DFT results

uncovered (100) face of copper, band of the symmetric Cu-N stretch of N bonded to two C and two Cu (mixed with the motion of the slab's own bonds; one mode per cell) at the reacting site after the step SiMe3(NMe2) → SiMe3* + NMe2*, 1.0 nm² surface cell
functional: DFT (PBEsol)
remark: such values missed their lab check in r2SCAN+rVV10; the product may have lower forms
harmonic wavenumber: 299 cm-1